1. reaction Ge(GeH₃)(OH)₂-GeH₃ + HF₂⁻ (Ge-Ge cleavage, aqueous, Ge cluster model), 1 M etchant, 3 more waters treated explicitly, associative channel: ωB97M-V/SMD//B3LYP-D4 (remark: this method missed its lab check) Gibbs free energy of the reactant complex relative to the separated reactants at 25 °C 17.9 kJ/mol, first transition-state free energy referenced to the reactants at infinite separation (germanium–fluorine bond formation, 25 °C) 52.0 kJ/mol, Gibbs energy of the addition intermediate at 25 °C measured from the isolated reactants 41.9 kJ/mol, relative Gibbs free energy of transition state 2 at 25 °C (Ge–Ge bond cleavage and H transfer, separated reactants taken as zero) 130.8 kJ/mol, ΔG(separated reactants → product complex) at 25 °C -6.4 kJ/mol
2. aqueous-phase gallium–phosphorus bond oxidation of Ga(OH)₂(H₂O)-PH₂ (a model cluster for GaP) with H₂O₂ as the oxidizing agent and H₃O⁺ present, stepwise oxidation by 1 molar preassociated etchant with 3 added explicit waters: ωB97M-V/C-PCM//B3LYP-D4 (remark: this method missed its lab check; includes the metal's uptake of water; the metal may hold too few waters) Gibbs free energy of the reactant complex relative to the separated reactants at 25 °C -43.8 kJ/mol, Gibbs energy of the first intermediate relative to the separated reactants (with the bond whole and no new group other than water on the metal after the oxidant has split, 25 °C) -370.8 kJ/mol, ΔG‡(TS2, H transfer) measured from the separated reactants at 25 °C -362.2 kJ/mol, Gibbs energy of the second intermediate relative to the separated reactants (with the bond whole and no new group other than water on the metal after the oxidant has split, 25 °C) -368.3 kJ/mol, free-energy change at 25 °C on going from the isolated reactants to the third transition state (formation of the Ga-O bond) -356.3 kJ/mol, Gibbs energy of the third intermediate relative to the separated reactants (with the bond whole and a new group other than water on the metal after the oxidant has split, 25 °C) -377.0 kJ/mol
3. the aqueous cleavage of the Si-H bond of Si(SiH3)(SnH3)(OH)-H (a cluster model of SiGeSn) by HF2⁻, 3 further explicit waters, etchant at 1 mol/L, direct path with no adduct: LC-ωPBE-D3(BJ)/SMD//B3LYP-D4 (remark: this method missed its lab check) Gibbs free energy of the reactant complex relative to the separated reactants at 25 °C 23.0 kJ/mol, G(TS) − ΣG(isolated reactants) at 25 °C for Si–F formation and Si–H scission with transfer of 3 H 127.6 kJ/mol, ΔG(separated reactants → product complex) at 25 °C -53.2 kJ/mol
4. the aqueous cleavage of the Ti-N bond of Ti(NH2)3-NHTi(NH2)3 (a cluster model of a nitrogen-rich nitride of Ti) by HO2⁻ (keeping its O-O bond), 3 further explicit waters, etchant at 1 mol/L, direct path with no adduct: ωB97M-V/C-PCM//B3LYP-D4 (remark: this method missed its lab check; includes the metal's uptake of water; the metal may hold too few waters; forms with a further bridge, which can be much lower, were left out) Gibbs free energy of the reactant complex relative to the separated reactants at 25 °C -229.9 kJ/mol, G(TS) − G(separated reactants) at 25 °C for forming Ti-O and breaking Ti-N -216.9 kJ/mol, ΔG(separated reactants → product complex) at 25 °C -297.3 kJ/mol
5. oxidation of the Ge–Ge bond in the germanium cluster model GeH(GeH₃)F–GeH₃ by peracetic acid in aqueous solution, 3 extra explicit H2O, [etchant] = 1 M, multistep oxidation pathway: ωB97M-V/SMD//B3LYP-D4 (remark: this method missed its lab check) Gibbs free energy of the reactant complex relative to the separated reactants at 25 °C 25.4 kJ/mol, Gibbs energy of the addition intermediate at 25 °C measured from the isolated reactants 61.3 kJ/mol, G(TS2) − G(separated reactants) at 25 °C (TS2: Ge–O formation, Ge–Ge and O–O cleavage) 123.1 kJ/mol, ΔG(separated reactants → product complex) at 25 °C -352.2 kJ/mol
6. reaction in which Cl₂ oxidises the Ge–Ge bond of the germanium model fragment GeH₂(GeH₃)-GeH₃ in an aqueous medium, 3 additional explicit water molecules, 1 M etchant, single-step oxidation: LC-ωPBE-D3(BJ)/SMD//B3LYP-D4 (remark: this method missed its lab check) Gibbs free energy of the reactant complex relative to the separated reactants at 25 °C 27.9 kJ/mol, Gibbs energy of the transition state relative to the separated reactants (2 Ge-Cl bonds form, Ge-Ge breaks and Cl-Cl breaks, 25 °C) 120.2 kJ/mol, ΔG(separated reactants → product complex) at 25 °C -275.2 kJ/mol
7. aqueous cleavage of the Si-H bond of Si(SiH3)(PH2)(OH)-H (a cluster model of silicon with phosphorus) by water, +3 explicit H2O, pure H2O, associative: ωB97M-V/C-PCM//B3LYP-D4 (remark: this method missed its lab check) Gibbs free energy of the reactant complex relative to the separated reactants at 25 °C 13.6 kJ/mol, Gibbs energy of the addition intermediate at 25 °C measured from the isolated reactants 91.3 kJ/mol, Gibbs energy change from the separated reactants to transition state 2 (Si–H bond scission accompanied by hydrogen transfer) at 25 °C 107.0 kJ/mol, ΔG(separated reactants → product complex) at 25 °C -65.0 kJ/mol
8. HF-induced splitting of Si(OSiH₃)₂F-OSiH₃ (SiO₂ model cluster) at its Si–O bond under aqueous conditions, 1 M etchant, 3 more waters treated explicitly, associative channel: r2SCAN-D4/SMD//B3LYP-D4 (remark: this method missed its lab check) Gibbs free energy of the reactant complex relative to the separated reactants at 25 °C 28.4 kJ/mol, free energy of TS1 (Si–F formation with H transfer) relative to the isolated reactants at 25 °C 35.8 kJ/mol, Gibbs energy of the addition intermediate at 25 °C measured from the isolated reactants 23.2 kJ/mol, G(TS2) − G(separated reactants) for Si–O bond breaking with H transfer at 25 °C 46.0 kJ/mol, ΔG(separated reactants → product complex) at 25 °C 27.3 kJ/mol
9. B–O bond cleavage in B(OH)F-OSi(OH)₃ (a borosilicate glass cluster model) by HF₂⁻ in aqueous solution, 1 M etchant, 3 more waters treated explicitly, associative channel: ωB97M-V/SMD//B3LYP-D4 (remark: this method missed its lab check) Gibbs free energy of the reactant complex relative to the separated reactants at 25 °C 12.2 kJ/mol, first transition-state free energy referenced to the reactants at infinite separation (boron–fluorine bond formation, 25 °C) 25.7 kJ/mol, Gibbs energy of the addition intermediate at 25 °C measured from the isolated reactants -24.9 kJ/mol, ΔG(separated reactants → TS2) for B–O bond cleavage with 2 transfers of H at 25 °C 29.3 kJ/mol, ΔG(separated reactants → product complex) at 25 °C -47.5 kJ/mol
10. aqueous cleavage of the Sn-O bond of Sn(CH3)(OH)2-OSn(OH)2CH3 (a cluster model of a tin-oxo resist) by HF with H3O⁺, 1 M pre-complexed etchant, +3 explicit H2O, new metal-ligand bond forms first: LC-ωPBE-D3(BJ)/SMD//B3LYP-D4 (remark: this method missed its lab check; includes the metal's uptake of water; the metal may hold too few waters; forms with a further bridge, which can be much lower, were left out) Gibbs free energy of the reactant complex relative to the separated reactants at 25 °C -52.0 kJ/mol, first transition-state free energy referenced to the reactants at infinite separation (tin–fluorine bond formation, 25 °C) -16.7 kJ/mol, free energy at 25 °C of the intermediate with the bond unbroken and a new non-aqua ligand on the metal centre, relative to the isolated reactants -77.9 kJ/mol, G_rel(TS2) at 25 °C (Sn–O bond rupture, isolated reactants = 0) -34.0 kJ/mol, ΔG(separated reactants → product complex) at 25 °C -49.8 kJ/mol
11. the aqueous cleavage of the Si-O bond of Si(OH)2F-OSiH3 (a cluster model of SiO2) by HF, 3 further explicit waters, etchant at 1 mol/L, associative path: ωB97M-V/SMD//B3LYP-D4 (remark: this method missed its lab check) Gibbs free energy of the reactant complex relative to the separated reactants at 25 °C 17.5 kJ/mol, free energy of TS1 with respect to the isolated reactants at 25 °C (Si–F formation with 2 H transfers) 40.9 kJ/mol, relative free energy ΔG of the adduct IM1 at 25 °C (separated reactants taken as zero) 26.8 kJ/mol, Gibbs free energy of the second intermediate (adduct) relative to the separated reactants at 25 °C 33.8 kJ/mol, Gibbs free energy change from the isolated reactants to transition state 3 (silicon–oxygen bond scission) at 25 °C 38.6 kJ/mol, ΔG(separated reactants → product complex) at 25 °C 14.5 kJ/mol
12. the aqueous oxidation of the Si-Si bond of SiH(GeH3)2-SiH3 (a cluster model of SiGe) by HO2⁻, 3 further explicit waters, etchant at 1 mol/L, multistep oxidation: ωB97M-V/SMD//B3LYP-D4 (remark: this method missed its lab check) Gibbs free energy of the reactant complex relative to the separated reactants at 25 °C 26.7 kJ/mol, first transition-state free energy referenced to the reactants at infinite separation (silicon–oxygen bond formation, 25 °C) 36.2 kJ/mol, G(intermediate) − G(separated reactants) with the bond still intact at 25 °C 17.8 kJ/mol, G(TS2) − G(separated reactants) at 25 °C (TS2: Si–O formation, Si–Si and O–O cleavage) 55.6 kJ/mol, ΔG(separated reactants → product complex) at 25 °C -482.9 kJ/mol
13. the aqueous cleavage of the Y-O bond of Y(OH)2(H2O)-OSi(OH)3 (a cluster model of a silicate of Y) by H3PO4, 3 further explicit waters, etchant at 1 mol/L, a path on which the metal first binds the new group: LC-ωPBE-D3(BJ)/SMD//B3LYP-D4 (remark: this method missed its lab check; includes the metal's uptake of water; the metal may hold too few waters; forms with a further bridge, which can be much lower, were left out) Gibbs free energy of the reactant complex relative to the separated reactants at 25 °C -101.5 kJ/mol, first transition-state free energy referenced to the reactants at infinite separation (yttrium–oxygen bond formation, 25 °C) -86.5 kJ/mol, Gibbs free energy of the first intermediate (bond intact, new non-water ligand on the metal) relative to the separated reactants at 25 °C -130.1 kJ/mol, G_rel of the 2nd TS (2 H transfers, T = 25 °C, zero at isolated reactants) -108.3 kJ/mol, relative free energy of the bond-intact second intermediate bearing a new non-aqua ligand on the metal (25 °C, sum of isolated reactants set to zero) -114.5 kJ/mol, ΔG(separated reactants → product complex) at 25 °C -100.9 kJ/mol
14. wet chemical oxidation of the Ga-As bond in GaAs (cluster model Ga(OH)₂(H₂O)-AsH₂) by aqueous Br₂, 3 extra explicit H2O, [etchant] = 1 M, multistep oxidation pathway: LC-ωPBE-D3(BJ)/SMD//B3LYP-D4 (remark: this method missed its lab check; includes the metal's uptake of water; the metal may hold too few waters) Gibbs free energy of the reactant complex relative to the separated reactants at 25 °C 8.4 kJ/mol, Gibbs energy of the first intermediate relative to the separated reactants (with the bond whole and no new group other than water on the metal after the oxidant has split, 25 °C) -147.2 kJ/mol, Gibbs energy of the second intermediate relative to the separated reactants (with the bond whole and no new group other than water on the metal after the oxidant has split, 25 °C) -170.6 kJ/mol, Gibbs energy of the third transition state relative to the separated reactants (Ga-Br forms, Ga-As breaks and As-Br breaks, 25 °C) -156.3 kJ/mol, ΔG(separated reactants → product complex) at 25 °C -240.8 kJ/mol
15. aqueous cleavage of the Si-B bond of SiH2(OH)-BH3⁻ (a cluster model of boron-doped silicon) by HF, 3 additional explicit water molecules, 1 M etchant, direct pathway without adduct formation: DLPNO-CCSD(T)/CBS//B3LYP-D4 plus ωB97M-V/SMD solvation (remark: this method missed its lab check) Gibbs free energy of the reactant complex relative to the separated reactants at 25 °C 21.4 kJ/mol, G(TS1) − G(separated reactants) for H transfer at 25 °C 81.5 kJ/mol, G(intermediate) − G(separated reactants) with the bond still intact at 25 °C 22.3 kJ/mol, ΔG(separated reactants → product complex) at 25 °C -90.8 kJ/mol
16. Zr-N bond breaking by aqueous H₃PO₄ etchant on surface-oxidized Zr nitride (surface cluster model Zr(OH)₃-NH₂), with 3 extra explicit water molecules and 1 M etchant, route where the new group first attaches to the metal: LC-ωPBE-D3(BJ)/SMD//B3LYP-D4 (remark: this method missed its lab check; includes the metal's uptake of water; the metal may hold too few waters) Gibbs free energy of the reactant complex relative to the separated reactants at 25 °C -125.3 kJ/mol, first transition-state free energy referenced to the reactants at infinite separation (zirconium–oxygen bond formation, 25 °C) -87.8 kJ/mol, Gibbs free energy of the first intermediate (bond intact, new non-water ligand on the metal) relative to the separated reactants at 25 °C -160.8 kJ/mol, ΔG(separated reactants → transition state 2) for forming the Zr–O bond at 25 °C -118.1 kJ/mol, relative free energy of the bond-intact second intermediate bearing a new non-aqua ligand on the metal (25 °C, sum of isolated reactants set to zero) -160.5 kJ/mol, ΔG(TS3, Zr–N cleavage + H transfer) vs. separated reactants at 25 °C -112.9 kJ/mol